DFT results

compound & case & theory & remark & quadrupole coupling C_Q of ¹⁷O [MHz] \\
\hline
amorphous InGaZnO4 of low density (4.75 g/cm³) & O atom (bonded to 1 In, 1 Ga and 2 Zn; 2.98 Å from the defect) at an O vacancy holding two H (charge 0; as two H on metals; the missing O was bonded to 1 Ga and 2 Zn; nearest metals Ga at 1.8 Å, Zn at 2.0 Å, Zn at 2.8 Å, In at 2.9 Å and Ga at 3.7 Å) & HSE06 on r²SCAN geometries & such values missed their lab check; a learned potential made the glass & 1.42 \\